First-principles data

compound, symmetry, system, theory, remark, result
C4 Si1 Ti1 W2, No. 156, -, LDA, doubtful: it includes the strain energy of another functional's geometry, ΔH_f 0.22 eV/atom
O1-nickel dioxide, No. 164, -, HSE06+D3, -, frequency of the lowest Γ-point optical mode (negative values denote imaginary frequencies) 575.5 1/cm
Ba3 Br4 Cl4 Sr1, No. 107, -, WC, doubtful: it includes the strain energy of another functional's geometry, "energy of mixing ΔE_mix (reference states: SrClBr and BaClBr, both in space group P4/nmm) 4.185 meV per atom"
F6 Ga1 Sn1 Tl1, No. 143, -, r2SCAN+rVV10, -, frequency of the lowest Γ-point optical mode (negative values denote imaginary frequencies) -54.08 1/cm
YScO3, Pnma, -, PBEsol, without LO-TO splitting, highest optical phonon frequency at Γ 658 1/cm
ZrSi4C5, I-4, -, HSE06, -, ΔH_f -0.15 eV/atom
Cd6 S3 Se2 Te1, No. 1, -, PBEsol, -, bulk modulus 54 GPa
Fr2 I6 K1 Sc1, No. 225, constrained to the Fr2KYI6 lattice, r2SCAN, without LO-TO splitting, highest optical phonon frequency at Γ 196 1/cm
TaNbP2, Pmm2, +1.5% biaxial strain in the (010) plane, PBEsol, -, frequency of the lowest Γ-point optical mode (negative values denote imaginary frequencies) 82.35 1/cm
As1 Ga3 In1 Sb3, No. 8, pressure: 6 GPa, PBEsol, -, density of states N(E) averaged over approximately E_F ± 0.2 eV 0.355 states/eV per atom
Ge1 Mo2 Si3, No. 99, -, PBEsol, -, frequency of the lowest Γ-point optical mode (negative values denote imaginary frequencies) 164.9 1/cm; ab-plane electron-phonon resistivity at 300 K 20.01 uOhm cm; phonon-limited resistivity along the c axis at 300 K 14.14 uOhm cm; λ_e-ph 0.098; electron mean free path at 300 K 31.55 nm
As3 Mg2 P1 Pb1 Sn1, No. 1, -, optB86b-vdW, -, computed VBM–CBM gap 0.21 eV